{"compound": "tetragonal AlBaGaTe4", "space_group": "P-42m", "method": "N12", "ΔE_f [eV/atom]": -0.78}
{"compound": "TiGaAl", "space_group": "P-6m2", "method": "GGA-PBEsol", "ΔE_f [eV/atom]": -0.35}
{"compound": "rhombohedral NZnZr2", "space_group": "R-3m", "method": "DFT-LDA", "ΔE_f [eV/atom]": -1.20}
{"compound": "tetragonal AsGaO4", "space_group": "I-4", "method": "HSE06 hybrid DFT", "ΔE_f [eV/atom]": -1.61, "experimental value": "AsGaO4 (P3121): formation enthalpy = -240.6 kcal/mol (298 K)"}
{"compound": "tetragonal GaLaNi", "space_group": "P4/nmm", "method": "DFT-LDA", "remark": "doubtful: it includes the strain energy of another functional's geometry", "ΔE_f [eV/atom]": -0.45}
{"compound": "BeCu2SnTe4", "space_group": "I-42m", "method": "r2SCAN meta-GGA", "ΔE_f [eV/atom]": -0.23}
{"compound": "trigonal Mo3N6WZr2", "space_group": "P312", "method": "PET-OMat-S (machine-learned potential)", "ΔE_f [eV/atom]": -0.75}
{"compound": "monoclinic Hf2S4Se4TaV", "space_group": "C2/m", "method": "DFT-LDA", "remark": "doubtful: it includes the strain energy of another functional's geometry", "ΔE_f [eV/atom]": -1.21}
{"compound": "hexagonal GeKSb", "space_group": "P63mc", "method": "HSE06 hybrid DFT", "ΔE_f [eV/atom]": -0.29}
{"compound": "tetragonal Ge2Ta2VZr", "space_group": "I4mm", "method": "r2SCAN meta-GGA", "ΔE_f [eV/atom]": -0.40}
{"compound": "Al3GaS3Se3", "space_group": "R3", "method": "GGA-PBEsol", "ΔE_f [eV/atom]": -0.83}
{"compound": "orthorhombic GaTe3Y", "space_group": "Cmc21", "method": "r²SCAN+D3(BJ)", "ΔE_f [eV/atom]": -1.01}
{"compound": "rhombohedral AgF6Tc", "space_group": "R-3", "method": "GGA-PBEsol", "remark": "doubtful", "ΔE_f [eV/atom]": -1.75}
{"compound": "BiAsSe3", "space_group": "R3m", "method": "r²SCAN+D3(BJ)", "ΔE_f [eV/atom]": -0.23}
{"compound": "orthorhombic CaI4Sr", "space_group": "Cmmm", "method": "r2SCAN meta-GGA", "ΔE_f [eV/atom]": -2.04}
{"compound": "MgY2SiO6", "space_group": "R-3", "method": "HSE06 hybrid DFT", "ΔE_f [eV/atom]": -3.28}
{"compound": "triclinic PdPtS8Sn2", "space_group": "P-1", "method": "rVV10", "remark": "doubtful: it relaxed to a cell whose proportions differ from the given one's by over 8%", "ΔE_f [eV/atom]": -0.46}
{"compound": "cubic Ca2HgPb", "space_group": "Fm-3m", "method": "HSE06 hybrid DFT", "ΔE_f [eV/atom]": -0.65}
{"compound": "orthorhombic Ni6TaV", "space_group": "Cmmm", "method": "GGA-PBEsol", "ΔE_f [eV/atom]": -0.32}
{"compound": "trigonal Cd2Co2Ge", "space_group": "P-3m1", "method": "r2SCAN meta-GGA", "ΔE_f [eV/atom]": 0.18}
{"compound": "trigonal BeHg5Se2Te4", "space_group": "P3m1", "method": "r²SCAN+rVV10", "ΔE_f [eV/atom]": -0.18}
{"compound": "hexagonal B4ScTa", "space_group": "P6/mmm", "method": "PET-MAD-S 1.6 (machine-learned potential)", "ΔE_f [eV/atom]": -0.91}
{"compound": "trigonal AlAs6Ga4Sc", "space_group": "P3m1", "method": "GGA-PBEsol", "ΔE_f [eV/atom]": -0.40}
{"compound": "PtRu3", "space_group": "Pm-3m", "method": "RPA@PBEsol", "remark": "doubtful: it includes the strain energy of another functional's geometry", "ΔE_f [eV/atom]": 0.04}
{"compound": "orthorhombic O4WYb", "space_group": "Cmmm", "method": "GGA-PBEsol", "remark": "doubtful", "ΔE_f [eV/atom]": -2.54}
{"compound": "tetragonal Ag2MgO4Si", "space_group": "I-42m", "method": "GGA-PBEsol", "ΔE_f [eV/atom]": -1.73}
{"compound": "tetragonal Ag2BePbSe4", "space_group": "I-4", "method": "HSE06 hybrid DFT", "ΔE_f [eV/atom]": -0.38}
{"compound": "LaAl2In3Te6", "space_group": "Cm", "method": "HSE06 hybrid DFT", "remark": "doubtful: it includes the strain energy of another functional's geometry", "ΔE_f [eV/atom]": -0.60}
{"compound": "orthorhombic AuTa", "space_group": "Pmmn", "method": "GGA-PBEsol", "ΔE_f [eV/atom]": -0.13}
{"compound": "orthorhombic Br5In4Tl", "space_group": "Immm", "method": "GGA-PBEsol", "ΔE_f [eV/atom]": -0.72}
{"compound": "orthorhombic AlInSc2", "space_group": "Pmmm", "method": "HSE06 hybrid DFT", "ΔE_f [eV/atom]": -0.49}
{"compound": "tetragonal BaCuGaSn2", "space_group": "I4mm", "method": "HSE06 hybrid DFT", "ΔE_f [eV/atom]": -0.45}